Q: What does harmonic transition-state theory on r2SCAN+rVV10//rev-vdW-DF2 give for the reaction SiH3N(CH3)2* → N(CH3)2* + SiH3* on Si-terminated PtSi(011) (axes b < a < c) precovered with 5.1 F per nm² (1.58 nm² cell) (remark: the same calculation in rev-vdW-DF2 missed its lab check on clean surfaces' barriers; the surface itself rearranges; the layer rearranges into a higher form than its reference, and a lower one may exist; may be too fast, as any rise to the separated fragments isn't counted)?
A: The log10 kf(200 °C) in s⁻¹ is 1.8, the log10 kf(300 °C) in s⁻¹ is 3.5 and the log10 kf(400 °C) in s⁻¹ is 4.7.

Q: What does harmonic transition-state theory on optB88-vdW//rev-vdW-DF2 give for the reaction IrCp(CO)2* → IrCp(CO)* + CO* on Ir(211) precovered with 7.7 O per nm² (surface cell area 1.82 nm²) (remark: the same calculation in rev-vdW-DF2 missed its lab check on clean surfaces' barriers; an adsorbed state may be short-lived; may be too fast, as any rise to the separated fragments isn't counted)?
A: The log10 kf(200 °C) in s⁻¹ is 10.9, the log10 kf(300 °C) in s⁻¹ is 11.1 and the log10 kf(400 °C) in s⁻¹ is 11.2.

Task: estimate the harmonic transition-state theory on rev-vdW-DF2 result for the reaction Al(iPr-amd)(C2H5)* → Al(C2H5)* + iPr-amd* on Al/Cu-terminated η2-CuAl(001) (axes b < c < a) (iPr-amd: N,N'-diisopropylacetamidinate) (remark: this method missed its lab check on barriers; a much lower path may exist).
Answer: log10 kf(200 °C) in s⁻¹ 1.3, log10 kf(300 °C) in s⁻¹ 3.7, log10 kf(400 °C) in s⁻¹ 5.4 and log10 kb (s⁻¹ per site, unit coverages) at 300 °C 4.5

Task: estimate the harmonic transition-state theory on rev-vdW-DF2 result for the reaction RhCl(CO)2* → RhCl(CO)* + CO* on Si-terminated MnP-type RhSi(011) (axes b < a < c) precovered with 7.6 I per nm² (surface cell area 1.58 nm²) (remark: this method missed its lab check on clean surfaces' barriers; the layer rearranges into a higher form than its reference, and a lower one may exist; may be too fast, as any rise to the separated fragments isn't counted).
Answer: log10 kf(200 °C) in s⁻¹ -0.5, log10 kf(300 °C) in s⁻¹ 1.4, log10 kf(400 °C) in s⁻¹ 2.8 and log10 of the reactive sticking coefficient at 300 °C, neglecting site blocking by the layer -5.0